tetragonal Li3PS4 (100) (I-42m, #121), t_film = 8.3 Å
functional: DFT (PBEsol)
ionization potential: 5.75 eV

Be2AlGa3O8 (Pm)
functional: DFT (PBE)
bulk modulus: 146 GPa

trigonal Sr2BaSi6N2O12 (P-3, #147)
functional: MACE-MPA-0+D3(BJ) (machine-learned potential)
volume: 13.2 Å³ per atom

trigonal InGe29Si6 (P31m, #157)
functional: SCAN
calculated gap between filled and empty levels: 0.000 eV

orthorhombic Hf3CN2 (010) (Immm, #71), t_film = 9.1 Å
functional: DFT (PBEsol)
work function: 2.39 eV

TlBiSeTe (R3m)
functional: DFT (LDA)
remark: without LO-TO splitting
highest zone-center phonon frequency: 126 cm⁻¹

orthorhombic AlInAsSb (110) (P2221, #17), t_film = 13.1 Å
functional: DFT (LDA)
remark: doubtful: it includes the strain energy of another functional's geometry
surface energy: 0.60 J/m²

orthorhombic LiSi2N3 (110) (Cmc21, #36), t_film = 13.8 Å
functional: DFT (PBEsol)
ionization potential: 5.57 eV